BeMgSi2P4 (I-4)
functional: PBEsol
remark: without LO-TO splitting
highest optical phonon frequency at Γ: 524 1/cm